First-principles data

We ran HSE06 on ordered In0.5Ga0.5Se in P-6m2, #187 and found that its computed direct band gap is 1.39 eV.

When ordered GeSe0.5S0.5 in P2_1/m, #11 is calculated with r²SCAN+D4, the total magnetic moment per atom is 0.00 μB per atom.